Simulation summary

At the r²SCAN level, Na3B7O12 in F-43c shows a crystallographic density D_x of 2.21 g cm⁻³ and an atomisation energy per atom of 6.17 eV/atom. When (Na2O)0.30(B2O3)0.70 (alloy, amorphous) is measured, the density is 2.34 g/cm³ (annealed glass, batch composition, Archimedes in kerosene).
According to r²SCAN+rVV10, ordered Hg₀.₂₅Zn₀.₇₅Sb₂ in P2₁, #4 has a crystallographic density D_x of 5.99 g cm⁻³, a signed distance to the hull of all other phases (positive above) of 36 meV/atom and an atomisation energy per atom of 2.35 eV/atom.
At the r²SCAN+rVV10 level, AgScS₂ in P-3m1, #164 shows a crystallographic density D_x of 4.75 g cm⁻³, a signed distance to the hull of all other phases (positive above) of -15 meV/atom and an atomisation energy per atom of 4.82 eV/atom.
At the r²SCAN level, Pb₄Cu₂Se₅ in P-3m1, #164 shows a crystallographic density D_x of 7.96 g cm⁻³, a signed distance to the hull of all other phases (positive above) of 47 meV/atom and an atomisation energy per atom of 3.37 eV/atom.
According to r²SCAN, GeB2Te in I-42d has a crystallographic density D_x of 5.71 g cm⁻³, a signed distance to the hull of all other phases (positive above) of 377 meV/atom and an atomisation energy per atom of 4.29 eV/atom.
According to r²SCAN+rVV10, TlAlSe₃ in Cc, #9 has a crystallographic density D_x of 5.64 g cm⁻³, a signed distance to the hull of all other phases (positive above) of 100 meV/atom and an atomisation energy per atom of 3.44 eV/atom.
At the r²SCAN level, Eu₃Cu₂In₉ in Immm, #71 shows a crystallographic density D_x of 7.82 g cm⁻³, a signed distance to the hull of all other phases (positive above) of 55 meV/atom, an atomisation energy per atom of 2.96 eV/atom and a density of states at the Fermi level of 0.38 per eV per atom.
According to r²SCAN+rVV10, ordered Na₀.₅Li₀.₅MoOBrF₄ in P-1, #2 has a crystallographic density D_x of 3.75 g cm⁻³, a signed distance to the hull of all other phases (positive above) of 33 meV/atom and an atomisation energy per atom of 4.31 eV/atom.
At the r²SCAN level, Sr₃Pb₂Ti₆SnO₁₈ in Cm, #8 shows a crystallographic density D_x of 5.81 g cm⁻³, a signed distance to the hull of all other phases (positive above) of 23 meV/atom and an atomisation energy per atom of 6.10 eV/atom.
At the r²SCAN+U level, CrV(BO₃)₂ in R-3, #148 shows a crystallographic density D_x of 4.14 g cm⁻³ and a signed distance to the hull of all other phases (positive above) of -2 meV/atom.
According to r²SCAN, Zn2Ga3RhO8 in R-3m has a crystallographic density D_x of 6.45 g cm⁻³, a signed distance to the hull of all other phases (positive above) of -11 meV/atom and an atomisation energy per atom of 4.64 eV/atom.
According to r²SCAN, TiAl3-type TaPd₃ has a crystallographic density D_x of 13.68 g cm⁻³, a signed distance to the hull of all other phases (positive above) of -53 meV/atom, an atomisation energy per atom of 5.55 eV/atom and a density of states at the Fermi level of 0.33 per eV per atom.
According to r²SCAN, BiAl2Te4 in P4/nnc has a crystallographic density D_x of 5.28 g cm⁻³, a signed distance to the hull of all other phases (positive above) of -24 meV/atom and an atomisation energy per atom of 3.14 eV/atom.
At the r²SCAN level, Zr3Si2 in P4/mbm shows a crystallographic density D_x of 5.85 g cm⁻³, a signed distance to the hull of all other phases (positive above) of -27 meV/atom, an atomisation energy per atom of 6.20 eV/atom and a density of states at the Fermi level of 0.76 per eV per atom. Measurements on it find a density of 5.88 g/cm³ (U3Si2 type).
According to r²SCAN, HfNbC2 in I41/amd has a crystallographic density D_x of 10.38 g cm⁻³, a signed distance to the hull of all other phases (positive above) of 6 meV/atom, an atomisation energy per atom of 7.88 eV/atom and a density of states at the Fermi level of 0.26 per eV per atom.
According to rev-vdW-DF2, Sr₂Te₅F₂ in Cmcm, #63 has a crystallographic density D_x of 5.51 g cm⁻³, a signed distance to the hull of all other phases (positive above) of 120 meV/atom and a density of states at the Fermi level of 0.32 per eV per atom.